We ran PBEsol on the band of the umbrella of CH3 bonded to Al (2 modes per cell) at the reacting site after the step Si-H* + AlMe3 → Si-AlMe2* + CH4 on H–Si(100)(2×1) with one Si–H bond per dimer atom (computational cell 1.2 nm² in area) (remark: the product may have lower forms) and found that its mean harmonic wavenumber weighted by IR intensity is 1145 cm-1.
When the band of the O-H stretch of hydrogen-bonded OH bonded to Si (the 2nd highest in wavenumber of 3 such; one mode per cell) at the reacting site before the step O-H* + HfCl4 → O-HfCl3* + HCl on amorphous SiO2 surface model (OH coverage = 4.1 nm⁻²) (computational cell 1.5 nm² in area) is calculated with r2SCAN+rVV10 (remark: such values missed their lab check in r2SCAN+rVV10; one small patch, and a learned potential made the glass), the harmonic normal-mode frequency is 3607 cm-1 and the harmonic wavenumber after deuteration (H → D) is 2625 cm-1.